Simulation summary

r²SCAN+D3(BJ) gives a nanosheet of RhNi3Se8 [P-3m1] (1 layer) a work function Φ of 5.5 eV.
HISS gives TiMn2Ga5 [I4/mmm] a computed Eg of 0.0 eV.
r²SCAN+SOC gives the (001) BaTeS3 surface [Pnma] (16.5 Å film) (remark: doubtful: it includes the strain energy of another functional's geometry) a surface energy of 0.3 J m⁻².
PBEsol gives the (11-20) surface of LaAuAs [P3m1] (6.6 Å film) a D(E) averaged from about 0.2 eV below to about 0.2 eV above EF of 0.535 states/eV per atom.
PBEsol+DMFT predicts that Cr2Pd5Pt [I4/mmm] (remark: not the ground state) has a largest persistent d-electron local moment in the paramagnet of 3.953 Bohr magnetons and a largest instantaneous d-electron local moment of 4.106 Bohr magnetons.
r2SCAN gives the (001) MgZn2 surface [C2/c] (4.8 Å film) an avg. NN distance rNN of 2.739 angstrom, a geometric slab thickness excluding atomic radii of 2.889 angstrom and a smallest interatomic separation of 2.717 angstrom.
SOGGA gives In3BiS2SeTe3 [Imm2] (remark: doubtful: it includes the strain energy of another functional's geometry) an alloy formation enthalpy from the Imm2 parent compounds In4S2SeTe3 and Bi4S2SeTe3 of 3.014 meV atom⁻¹.
optPBE-vdW gives the (100) Y2Cr2CSi2 surface [C2/m] (8.5 Å film) a D(E) averaged from about 0.2 eV below to about 0.2 eV above EF of 0.793 states/eV per atom, a DOS spin polarization near EF of 16.34 % and a largest single-site spin moment (m_max) of 3.120 Bohr magnetons.
LDA predicts that the (11-20) Ni2CuAl2 surface [R3m] (5.3 Å film) (remark: doubtful: it includes the strain energy of another functional's geometry) has a surface energy of 1.9 J m⁻².
r2SCAN predicts that a substitutional bismuth impurity at the magnesium site (site 2 of 2) in MgS [Pmmn] (1 in 24) (remark: doubtful: the result may have an error that comes from the set-up or the analysis) has a largest single-site spin moment (m_max) of 0.315 Bohr magnetons.
PBEsol predicts that the (100) NaOsO3 surface [Pnma] (10.7 Å film) has a work function Φ of 5.1 eV.
LDA predicts that HfGe2 [P6222] (remark: doubtful: it includes the strain energy of another functional's geometry) has an enthalpy of formation of -0.5 eV per atom.